Calculated properties

gaseous ZnEt(OtBu), name: (tert-butoxo)(ethyl)zinc / G0W0@ωB97X-D3(BJ)//ωB97X-D3(BJ) (remark: not checked against measurements) / E_B of occupied level 20 (numbered from the HOMO, degenerate levels grouped): 24.5 eV / E_B of occupied level 21 (numbered from the HOMO, degenerate levels grouped): 29.4 eV